Computed values

[HSE06 on r2SCAN geometries] underdense amorphous InGaZnO4 of density 5.24 g/cm³, Ga atom (bonded to 4 O; 3.53 Å from the defect) at an O vacancy holding one H (charge -1; as H on metal; the missing O was bonded to 2 In and 2 Zn; nearest metals In at 1.5 Å, In at 2.1 Å, Zn at 2.5 Å, Zn at 2.6 Å and Ga at 3.9 Å) (remark: such values missed their lab check; a learned potential made the glass; metals trap two of the electrons, and in HSE06 such forms are almost never as stable as charge +1): ⁷¹Ga quadrupole coupling constant (C_Q) = 17.7 MHz